Calculated properties

interface model of monoclinic HfO₂(001) on a-SiO₂, Hf atom (bonded to 6 O at 1.99 to 2.24 Å; 2.1 Å from the defect's centre; 1.1 Å into the monoclinic HfO2 from the interface) at an O vacancy (charge +2; 0.6 Å into the amorphous SiO2 from the interface) in a stack | HSE06 ΔSCF (remark: atoms' shifts narrowly missed their lab check; one small model of the interface; the frozen core made Hf's shifts 21% too large in test molecules) | ΔBE of Hf 4f (reference: mean line inside monoclinic HfO₂, defect absent) 1.35 eV
amorphous HfO₂/amorphous In₂O₃ heterostructure, Hf atom (bonded to 6 O at 2.01 to 2.60 Å; 2.4 Å from the defect's centre; 0.6 Å into the amorphous HfO2 from the interface) at an O vacancy (charge +2; at the interface) in a stack | r2SCAN ΔSCF on HSE06 geometries (remark: atoms' shifts narrowly missed their lab check; one small model of the interface; includes a wider rearrangement of the stack; the frozen core made Hf's shifts 21% too large in test molecules) | Hf 4f CLS vs. mean BE inside defect-free a-HfO₂ 0.35 eV
amorphous HfO2 on amorphous InGa3Zn2O8, Hf atom (bonded to 5 O at 2.01 to 2.28 Å and 1 Hf at 3.26 Å; 2.1 Å from the defect's centre; 2.5 Å into the amorphous HfO2 from the interface) at an O vacancy (charge 0; 1.1 Å into the amorphous HfO2 from the interface) in a stack | r2SCAN ΔSCF on HSE06 geometries (remark: atoms' shifts narrowly missed their lab check; one small model of the interface; the frozen core made Hf's shifts 21% too large in test molecules) | Hf 4f CLS vs. mean BE inside defect-free a-HfO₂ -0.72 eV
orthorhombic Hf0.5Zr0.5O2 between W(001) electrodes with 6.0 more O per nm², Hf atom (bonded to 6 O at 2.01 to 2.20 Å and 1 H at 2.30 Å; bonded to the added H; 3.0 Å into the orthorhombic Hf0.5Zr0.5O2 from the electrode's outer plane that the polarization points away from) at interstitial H (0.9 Å outside the electrode's outer plane that the polarization points away from) in a stack | PBEsol ΔSCF on r2SCAN geometries (remark: atoms' shifts narrowly missed their lab check; one small model of the interface; the stack has a lower, rebuilt form; the shift's zero is unsure by a few tenths of an eV; the frozen core made Hf's shifts 21% too large in test molecules) | chemical shift of the Hf 4f line relative to its mean in defect-free orthorhombic Hf₀.₅Zr₀.₅O₂ 3 to 5.5 Å from the metal -0.06 eV | initial-state part of the Hf 4f shift (relative to the mean line 3 to 5.5 Å from the metal in the orthorhombic Hf0.5Zr0.5O2 without the defect) 0.02 eV | final-state (screening) part of the Hf 4f shift (relative to the mean line 3 to 5.5 Å from the metal in the orthorhombic Hf0.5Zr0.5O2 without the defect) -0.08 eV
HfO₂/SiO₂ on a (110)-oriented silicon substrate, Hf atom (bonded to 5 O at 2.02 to 2.11 Å; 3.3 Å from the defect's centre; 3.5 Å into the amorphous HfO2 from the SiO2/HfO2 interface nearest the channel's lower face) at interstitial H (charge +1; 5.2 Å into the amorphous HfO2 from the SiO2/HfO2 interface nearest the channel's lower face) in a stack | HSE06 ΔSCF (remark: atoms' shifts narrowly missed their lab check; one small model of the interface; includes a wider rearrangement of the stack; a final state kept from drawing electrons into an empty level; the frozen core made Hf's shifts 21% too large in test molecules) | Hf 4f CLS vs. mean BE inside defect-free a-HfO₂ 0.39 eV
monoclinic HfO2 [P21/c], Y on Hf's site next to a vacancy of O, charge +1, on the O site with 3 Hf at 2.04 to 2.14 Å, atom: Hf with 6 O at 2.02 to 2.15 Å, 2.3 Å from the defect | r2SCAN ΔSCF (remark: such values missed their lab check, which had only other elements; the frozen core may make Hf's shifts 10 to 20% too large) | Hf 4f core-level shift relative to the perfect crystal 0.42 eV | initial-state contribution to the Hf 4f core-level shift relative to the perfect crystal 0.40 eV | final-state contribution to the Hf 4f core-level shift relative to the perfect crystal 0.02 eV
amorphous HfO2 on amorphous InGaZn4O7, Hf atom (bonded to 6 O at 1.98 to 2.15 Å; 2.5 Å from the defect's centre; 1.2 Å into the amorphous HfO2 from the interface) at an O vacancy with added H (charge +3; 1.0 Å into the amorphous HfO2 from the interface) in a stack | HSE06 ΔSCF (remark: atoms' shifts narrowly missed their lab check; one small model of the interface; includes a wider rearrangement of the stack; atoms move off their sites; the passivant doesn't stay bonded at the defect; the frozen core made Hf's shifts 21% too large in test molecules) | Hf 4f CLS vs. mean BE inside defect-free a-HfO₂ 0.22 eV
a-HfO₂/ML-WS₂, Hf atom (bonded to 5 O at 1.94 to 2.56 Å and 1 S at 2.93 Å; 2.0 Å from the defect's centre; 1.4 Å into the amorphous HfO2 from the interface) at an O dangling bond (backed by two Hf) (charge -1; 1.2 Å into the amorphous HfO2 from the interface) in a stack | PBEsol ΔSCF on HSE06+D3(BJ) geometries (remark: atoms' shifts narrowly missed their lab check; one small model of the interface; the frozen core made Hf's shifts 21% too large in test molecules) | Hf 4f binding energy shift with respect to the same atom without the defect -0.64 eV | initial-state term of ΔEB(Hf 4f) relative to the same atom in the defect-free model -0.64 eV | final-state term of ΔEB(Hf 4f) relative to the same atom in the defect-free model 0.00 eV
amorphous HfO₂/amorphous In₃GaZn₂O₈ heterostructure, Hf atom (bonded to 5 O at 1.96 to 2.07 Å; 2.3 Å from the defect's centre; 2.1 Å into the amorphous HfO2 from the interface) at an O vacancy with added 2 H (charge +4; at the interface) in a stack | r2SCAN ΔSCF on HSE06 geometries (remark: atoms' shifts narrowly missed their lab check; one small model of the interface; includes a wider rearrangement of the stack; the passivant doesn't stay bonded at the defect; the frozen core made Hf's shifts 21% too large in test molecules) | Hf 4f CLS vs. mean BE inside defect-free a-HfO₂ 0.95 eV
amorphous HfO₂/amorphous Al₂O₃ heterostructure, Hf atom (bonded to 6 O at 2.00 to 2.23 Å; 2.7 Å from the defect's centre; 3.3 Å into the amorphous HfO2 from the interface) at an O vacancy (charge +2; 5.1 Å into the amorphous HfO2 from the interface) in a stack | HSE06 ΔSCF (remark: atoms' shifts narrowly missed their lab check; one small model of the interface; includes a wider rearrangement of the stack; the frozen core made Hf's shifts 21% too large in test molecules) | Hf 4f binding energy shift with respect to the same atom without the defect 0.30 eV